Within GGA-PBEsol, Ni5Ge2Si3 [P2/m] is found to have a formation energy per atom of -0.31 eV per atom.

rhombohedral N<sub>7</sub>Ru<sub>5</sub>VZr [R3m, #160] was studied in MACE-MPA-0 (machine-learned potential), where its formation energy per atom equals 0.05 eV per atom.

Within r²SCAN, hexagonal La<sub>3</sub>O<sub>8</sub> [P-62m, #189] is found to have a formation energy per atom of -1.49 eV per atom.

Within RPA@r2SCAN, cubic AgAuSn [F-43m, #216] is found to have a formation energy per atom of -0.01 eV per atom.